When the monoclinic SrCaAg(110) surface (space group C2/m) (8.1 Å film) is calculated with HSE06, the calculated band gap E_g is 0.00 eV. When tetragonal Y2Ni2O5 (space group P42/m) is calculated with HSE06, the calculated band gap E_g is 3.41 eV. We ran HSE06+D3(BJ) on hexagonal Ta3TeI7 (space group P63mc) and found that its calculated band gap E_g is 1.23 eV. When a sheet of triclinic AsNbO4 (space group P-1) (2 layers) is calculated with r2SCAN+D3(BJ), the calculated band gap E_g is 3.09 eV. We ran HSE06 on the tetragonal KHBr2(100) surface (space group I4/mcm) (3.6 Å film) and found that its calculated band gap E_g is 5.82 eV. We ran HISS on trigonal Zr2Ni4ZnAl (space group P-3m1) and found that its calculated band gap E_g is 0.00 eV. We ran HSE06 on orthorhombic Ta3MoW4B4 (space group Amm2) and found that its calculated band gap E_g is 0.00 eV. We ran HSE12s on trigonal Sc2ZrN3 (space group P-3m1) and found that its calculated band gap E_g is 0.00 eV. We ran HSE06+D3(BJ) on a sheet of TiTe5 (space group Cmcm) (2 layers) and found that its calculated band gap E_g is 0.00 eV. When the (010) surface of Cd3Zn2S3Te2 (space group Cm) (8.3 Å film) is calculated with r2SCAN, the calculated band gap E_g is 2.18 eV. When the (11-20) surface of HfTi2C2 (space group R-3m) (9.4 Å film) is calculated with HSE06, the calculated band gap E_g is 0.00 eV. We ran WC on the tetragonal ordered Mg0.5Hg0.25Zn0.25S(100) surface (space group I-42m) (8.5 Å film) and found that its calculated band gap E_g is 1.73 eV. When monoclinic InGaTe3 (space group P21/c) is calculated with r2SCAN, the calculated band gap E_g is 0.93 eV. We ran HISS on tetragonal Ca5Ag (space group P4/mmm) and found that its calculated band gap E_g is 0.00 eV. When tetragonal Hf3In4 (space group P4/mbm) is calculated with PBEsol, the calculated band gap E_g is 0.00 eV. When the monoclinic Sc5SnTe5(100) surface (space group C2/m) (18.4 Å film) is calculated with HSE12s, the calculated band gap E_g is 0.00 eV. When the tetragonal Nb4VIr5(110) surface (space group P4/mmm) (8.0 Å film) is calculated with HSE06, the calculated band gap E_g is 0.00 eV. When monoclinic Rb2CuAgZn2S4 (space group C2/m) is calculated with PBEsol, the calculated band gap E_g is 1.98 eV. We ran HSE06 on a (11-20) film of Pt2Al3 (about 8 Å thick, with Ge for the outermost Al) and found that its calculated band gap E_g is 0.00 eV. When a (11-20) film of Ca2AgAuAs2 (about 9 Å thick, with Cu for the outermost Ag) is calculated with HSE06, the calculated band gap E_g is 1.13 eV. When a sheet of ReSeTe (space group P-1) (2 layers) is calculated with HSEsol, the calculated band gap E_g is 1.52 eV. When the orthorhombic UPb2(100) surface (space group Cmmm) (4.5 Å film) is calculated with PBEsol, the calculated band gap E_g is 0.00 eV. We ran HSE06 on monoclinic CaCdZnNAs (space group P21/m) (remark: doubtful: the cells may differ in a second way, such as a distortion that only some of them made, so their differences needn't come from the stated change) and found that its calculated band gap E_g is 0.32 eV. When cubic ordered Hf0.75Zr0.25CoNiIn (space group P-43m) is calculated with HSE06, the calculated band gap E_g is 0.00 eV. We ran HSE06 on a (11-20) film of KZnP (about 10 Å thick (on the ordered crystal's own axes), with Na for the outermost K) and found that its calculated band gap E_g is 1.93 eV. When a (001) film of LaPd4Sn6 (about 10 Å thick (on the ordered crystal's own axes), with Pb for the outermost Sn) is calculated with r2SCAN, the calculated band gap E_g is 0.00 eV. We ran HSE06 on a (001) slab of tetragonal manganese disilicide (MnSi2) (space group I4/mmm) (14.6 Å film) and found that its calculated band gap E_g is 0.00 eV. We ran HSEsol on a sheet of monoclinic MnSn2O2Cl2 (space group C2/m) (1 layer) (remark: not the ground state) and found that its calculated band gap E_g is 3.05 eV. We ran r2SCAN on the (010) surface of SrSb2 (space group P21/m) (13.0 Å film) and found that its calculated band gap E_g is 0.00 eV. When monoclinic ZrSc2Ir6Co3 (space group C2/m) is calculated with PBEsol+DMFT, the calculated band gap E_g is 0.00 eV. When the (010) surface of Nb8Fe (space group Fmmm) (19.4 Å film) is calculated with HSE06, the calculated band gap E_g is 0.00 eV. We ran HSE06 on a (110) film of PtNiAl2 (about 8 Å thick, with Ga for the outermost Al) and found that its calculated band gap E_g is 0.00 eV.